## Rb8SnGeS8 (F-43m, no. 216)
PET-OMat-S (machine-learned potential) results
ΔH_f: -0.96 eV atom⁻¹